Computed values

1. rhombohedral Pb<sub>4</sub>SrSe<sub>5</sub> [R-3m]: r²SCAN+rVV10 crystallographic density D<sub>x</sub> 7.42 g/cc, energy relative to the most stable decomposition products 12 meV per atom, atomisation energy per atom 3.79 eV/atom
2. cubic Al<sub>12</sub>MgSc<sub>3</sub> [Im-3m]: DFT (r2SCAN) crystallographic density D<sub>x</sub> 2.92 g/cc, energy relative to the most stable decomposition products 26 meV per atom, atomisation energy per atom 3.89 eV/atom, density of states at the Fermi energy 0.34 per eV per atom